Computed values

formula & space group & case & theory & result & experiment \\
\hline
Cu2MgSe6 & Pnnm & - & r²SCAN+rVV10 & magnetic moment per atom 0.0 μB per atom & - \\
FeZn & P4/mmm & (101) surface & r²SCAN & E_vac − E_F 4.7 eV & - \\
TiAl4 & I4/m & - & r²SCAN & magnetic moment per atom 0.0 μB per atom & - \\
rock-salt HfC & Fm-3m & - & r²SCAN & ΔE_f -1.1 eV per atom & formation enthalpy = -230.3 kJ/mol (B1, 298 K) \\
MoSi2CN3 & R3m & - & r²SCAN & elastic shear modulus 62 GPa; Young's modulus (Y) 154 GPa & - \\
Ta2VO6 & P42/mnm & double counting: following, bands: r2scan, kelvin: 600, wavelength: 633 & r²SCAN+DMFT at 600 K with no U on the anions & paramagnetic band gap in the DMFT optical calculation 1.9 eV; DMFT reflectance at 633 nm 18 %; α(633 nm) from DMFT 0.5 per μm; photon energy at which an insulator's DMFT absorption coefficient reaches 5 μm⁻¹ 2.3 eV; DMFT solar absorptance of an insulating film 200 nm thick 24 % & - \\
Y2Zr3O9 & P-1 & - & r²SCAN & magnetic moment per atom 0.0 μB per atom & - \\
Lu3Pd7Au2 & P4/mmm & - & r²SCAN+rVV10 & elastic shear modulus 75 GPa; Young's modulus (Y) 193 GPa & - \\
MgNbB4 & Pmma & - & r²SCAN & compression modulus 226 GPa & - \\
Rb2BaSiTe4 & P212121 & temperature: 300 & Boltzmann equation in PET-MAD, on a structure that the potential relaxed and DFT didn't & direction-averaged lattice thermal conductivity at room temperature from the phonon BTE with a machine-learning interatomic potential 0.25 W/mK; lattice contribution to the thermal conductivity at room temperature, maximum over all directions (Boltzmann transport, machine-learnt potential) 0.26 W/mK; smallest eigenvalue of κ_lat (ML potential, phonon BTE, T = 300 K) 0.24 W/mK; κ_ph anisotropy ratio (max/min, 300 K, MLFF + BTE) 1.07; orientation-averaged phonon thermal conductivity at room temperature excluding phonon-isotope scattering (BTE with MLIP force constants) 0.25 W/mK; mean ratio of phonon linewidth to phonon frequency at room temperature from the Boltzmann equation with MLIP force constants 6.34 % & - \\
Ti6IrNbO16 & C2 & - & r²SCAN+U & compression modulus 220 GPa & - \\
NH4LiSeO4 & Pna21 & - & r²SCAN & compression modulus 25 GPa & - \\
Cd5OS4 & I-4m2 & - & r²SCAN+rVV10 & magnetic moment per atom 0.0 μB per atom & - \\
CsIn(TeO3)BrCl & P21/c & - & Boltzmann equation in r²SCAN & fraction of the phonon thermal conductivity carried by interband tunneling at room temperature (r2SCAN BTE) 50.28 %; κ_ph anisotropy ratio (max/min, 300 K, r2SCAN-BTE) 2.28; smallest principal value of the lattice thermal conductivity tensor at room temperature from the Boltzmann transport equation with r²SCAN 0.25 W/mK; r2SCAN BTE mode-averaged phonon linewidth normalized by frequency at room temperature 7.76 %; directionally averaged lattice contribution to the thermal conductivity at room temperature (DFT, r2SCAN) 0.40 W/mK & - \\
HgCdGa & I4mm & - & r²SCAN+rVV10 & average volume per atom 21 A^3/atom & - \\
Ac5InTe4 & I4/m & (110) surface & r²SCAN+rVV10 & E_vac − E_F 2.6 eV & - \\